Computed values

Task: estimate the transition-state theory on HSE06-D3(BJ)//r²SCAN+rVV10 with a CCSD(T) cluster correction result for the etch step (*O)3SiF + CF4(g) → (*O)2SiF2 + *OCF3 (CF4 breaking the Si-O back bond) on amorphous SiO2 with 4.1 OH per nm² (at the Si that starts bonded to F at 1.58, O at 1.60, O at 1.61 and O at 1.63 Å, whose 1.63 Å bond breaks, 1.45 nm² cell) (remark: r2SCAN+rVV10 missed its lab check on barriers; one patch of a glass that a learned potential made; one site of one small amorphous model; the reference surface relaxed to a lower form; the surface is metastable, as it has a lower form).
Answer: log10 reaction rate (s⁻¹ per free site, from gas, 1 Torr, 25 °C) -50.4, log10 reaction rate (s⁻¹ per free site, from gas, 1 Torr, 250 °C) -27.8, log10 reaction rate (s⁻¹ per free site, from gas, 1 Torr, 600 °C) -15.6, decadic logarithm of the barrier-crossing rate constant in s⁻¹ from the adsorbed state at 25 °C -44.1, decadic logarithm of the barrier-crossing rate constant in s⁻¹ from the adsorbed state at 250 °C -20.1 and decadic logarithm of the barrier-crossing rate constant in s⁻¹ from the adsorbed state at 600 °C -7.3

Task: estimate the transition-state theory on HSE06-D3(BJ)//r²SCAN+rVV10 result for the reaction P(SiH3)3(g) → P(SiH3)2* + SiH3* (dissociative adsorption) at the two atoms of one dimer (bare Si and bare Si) on otherwise Cl-passivated Si(001)-(2 × 1) surface (2.36 nm² cell) (remark: r2SCAN+rVV10 missed its lab check on barriers).
Answer: log10 reaction rate (s⁻¹ per free site, from the gas, 1 Torr, 1000 °C) 3.8, decadic logarithm of the unimolecular rate constant (s⁻¹) for reaction of the adsorbed complex at 400 °C 10.0, decadic logarithm of the unimolecular rate constant (s⁻¹) for reaction of the adsorbed complex at 600 °C 10.6, decadic logarithm of the unimolecular rate constant (s⁻¹) for reaction of the adsorbed complex at 800 °C 10.9 and decadic logarithm of the unimolecular rate constant (s⁻¹) for reaction of the adsorbed complex at 1000 °C 11.2